When an added C atom (bonded to 1 H at 1.09 Å and 3 O at 1.39 to 1.42 Å; 0.6 Å into the amorphous InGaZnO4 from the interface) at C on O's site with added H (charge +3; 0.3 Å into the amorphous InGaZnO4 from the interface) in a stack of bilayer of a-Al$_2$O$_3$ on top of a-InGaZnO$_4$ is calculated with PBEsol ΔSCF on HSE06 geometries (remark: atoms' shifts narrowly missed their lab check; one small model of the interface; includes a wider rearrangement of the stack; atoms move off their sites; a lower structure may be missing), the C 1s binding energy relative to the valence band maximum of amorphous InGaZnO$_4$, calibrated to one measured peak is 287.71 eV.

When the gas-phase dissociation TiF2(OH)2⁺ → TiF(OH)2⁺ + F is calculated with ωB97M-V//ωB97X-D3(BJ) (remark: not checked against measurements), the energy of dissociation at 0 K is 2.25 eV.

When the gas-phase dissociative ionization e⁻ + Mg(NH2)(OtBu) → Mg(OtBu) + NH2⁺ + 2 e⁻ is calculated with B2GP-PLYP-D3(BJ)//ωB97X-D3(BJ) (remark: not checked against measurements), the E$_{th}$ (thermochemical, 0 K) is 14.58 eV.

When the gas-phase ion-pair formation e⁻ + NEtMe2 → CH3N(CH2)CH2CH3⁺ + H⁻ + e⁻ (parent molecule: ethyldimethylamine) is calculated with r2SCAN-D4//ωB97X-D3(BJ) (remark: not checked against measurements), the E$_{th}$ (thermochemical, 0 K) is 8.54 eV.

We ran r2SCAN+rVV10 on the added Zr atom (originally bonded to 6 F) carrying 4 hfac (the surface has 4 F fewer) on β-ZrF$_4$(100) with one ZrF$_4$ adunit (1.54 nm² cell) (remark: a state may be metastable; crowded by its periodic images) and found that its Bader net atomic charge (NAC) of Zr is 2.82 e, its sum of the Bader charges of the ligands is -2.69 e, its Δz of the Zr atom (positive outward) is 1.14 Å, its d$_{min}$(Zr–surface) is 2.18 Å and its number of surface bonds retained by the Zr atom is 2.

We ran r2SCAN+rVV10 on the reaction HfCp2Cl2 → Hf(C5H5)2Cl* + Cl* (opening one of the surface's Si-Si bonds; HfCp2Cl2 = dichlorobis(cyclopentadienyl)hafnium) on dimerized Si(100)-(2×1) surface saturated with one H atom per dimer atom (1.18 nm² cell) (remark: this method missed its lab check on barriers; a lower path may exist; the saddle may be that of another motion) and found that its activation barrier relative to the adsorbed state is 2.22 eV and its transition-state energy relative to the separated reactants is 1.67 eV.

When the reaction [C5H7O2]* + Mo(MeCp)(CO)2(NO) → [C5H7O2]Mo(MeCp)(CO)(NO)* + CO (Mo(MeCp)(CO)2(NO) = dicarbonyl(methylcyclopentadienyl)(nitrosyl)molybdenum) at a full inhibitor layer of acetylacetone (enol) (bound by Hacac + OH* → C5H7O2* + H2O; 3.6 per nm²), less one molecule per cell, on a-Al$_2$O$_3$ with a surface OH coverage of 7.2 per nm² (1.11 nm² cell) is calculated with r2SCAN+rVV10 (remark: not checked against measurements; one patch of a glass that a learned potential made; the slab has a lower form), the final-state energy with products adsorbed, relative to reactants at infinite separation is 1.43 eV and the overall reaction energy, separated reactants to separated products is 1.43 eV.

We ran r2SCAN-D4//PBE0-D3(BJ) on the gas-phase reaction Ti(MeCp)(OH)3 → Ti(MeCp)(OH)2 + OH (remark: not checked against measurements) and found that its bond dissociation enthalpy at 298 K is 411.5 kJ mol⁻¹.